Calculated properties

* gaseous GeMeCl2, name: dichloro(methyl)germanium: binary-encounter-Bethe (BEB) theory on G0W0 levels//ωB97X-D3(BJ) (remark: not checked against measurements) electron energy E_max at peak ionization cross section 66 eV
* aqueous conversion of [Ca(NO3)(OH)(H2O)5] (distorted pentagonal bipyramidal, singlet, ligand bound by 1 O) to [Ca(NO3)(OH)(H2O)6] (dodecahedral, singlet, ligand bound by 1 O), balanced by liquid water; ligand, in any protonation state: nitrate: LC-ωPBE-D3(BJ)/SMD//B3LYP-D4 with no outer waters (remark: not checked against measurements) standard Gibbs free energy change at 25 °C 23.1 kJ/mol
* NbN [P-6m2], O migration by the interstitial mechanism: r2SCAN+rVV10 on rescaled r2SCAN geometries (remark: not checked against measurements; a lower path may have been missed) 3D migration energy barrier Em without zero-point correction 4.15 eV, energy barrier to diffusion in 3D with zero-point vibrational energy from r2SCAN 4.09 eV
* intermediate in the aqueous cleavage of the Si-O bond of Si(CH3)(OH)2-OSiH3 (a cluster model of a low-k organosilicate) by HF2⁻, 2 further explicit waters, etchant at 1 mol/L, associative path; at this point: adduct: B3LYP-D4/C-PCM Si–O distance to the leaving group 1.684 Å, length of the new Si-F bond 1.785 Å, angle between the newly bound group and the leaving group at the reaction center 89 °
* wurtzite OZn, pair made of a silver substitutional on zinc and a sulfur substitutional on oxygen, ground-state configuration in each charge state: DD-r2SCAN (remark: not checked against measurements) P_min (q = 0), lowest principal value of the elastic dipole tensor Pij (P > 0 for expansion) 12.7 eV, middle principal value of the elastic dipole tensor Pij at q = 0 (positive = expands the crystal) 19.3 eV, largest eigenvalue of the defect force-dipole tensor at charge 0 (positive when the defect expands the lattice) 19.3 eV
* non-polar orthorhombic HfO2 (space group Pbcn) co-doped with 3.12 cat.% Ba and 3.12 cat.% Mo, unstressed, disorder represented by a single Hf30BaMoO64 quasirandom cell: r²SCAN (remark: not checked against measurements) shortest pseudocubic lattice parameter 4.923 Å, second-longest pseudocubic lattice parameter 5.233 Å, longest edge of the pseudocubic cell 5.749 Å
* bare β-Ga2O3(010), ordered monolayer of the phosphonic acid C10H6F17O3P (R-PO(OH)2 → RPO3H* + H*, R = 1H,1H,2H,2H-perfluorodecyl, H* on a surface anion): optB88-vdW on rev-vdW-DF2 geometries (remark: this kind of calculation missed its lab check; at one density or more, protons moved, so the layer isn't quite the equation's product; at one density or more, includes a rearrangement of the surface) surface coverage giving the lowest energy per molecule, out of 1.46 and 2.91 1.46 molecules/nm²
* clean Si(100)-p(2×2) with buckled dimers, band of the rock of CH3 bonded to Si (mixed with the antisymmetric Si-C stretch of CH3 bonded to Si; the 2nd highest in wavenumber of 3 such; one mode per cell) at the reacting site after the step SiMe3Cl → SiMe3* + Cl*, lateral cell size 1.2 nm²: GGA-PBEsol (remark: the product may have lower forms) vibrational frequency in the harmonic approximation 719 1/cm